PBEsol with the coupling to phonons run on Ag2 Ba1 Tl1 [Pmma, orthorhombic] finished: electronic specific heat coefficient γ = 8.08 mJ/(mol K²)
PBEsol with the coupling to phonons run on As1 S1 Th1 [P4/nmm, tetragonal] finished: electronic specific heat coefficient γ = 3.19 mJ/(mol K²)
PBEsol with the coupling to phonons run on Th2CH3 [P-3m1, trigonal] finished: electronic specific heat coefficient γ = 6.67 mJ/(mol K²)
PBEsol with the coupling to phonons run on B1 Pt3 Th1 [P4mm, tetragonal] finished: electronic specific heat coefficient γ = 8.87 mJ/(mol K²)
PBEsol with the coupling to phonons run on Hg1 Na4 Sb1 Tl1 [R3m, rhombohedral] finished: electronic specific heat coefficient γ = 8.82 mJ/(mol K²)
PBEsol with the coupling to phonons run on Nb6CuGe [Pm-3] finished: electronic specific heat coefficient γ = 90.80 mJ/(mol K²)
PBEsol with the coupling to phonons run on LiGa2Ge2 [P3m1] finished: electronic specific heat coefficient γ = 6.03 mJ/(mol K²)
PBEsol with the coupling to phonons run on Ga1 Sn1 Sr1 [P3m1, trigonal] finished: electronic specific heat coefficient γ = 5.80 mJ/(mol K²)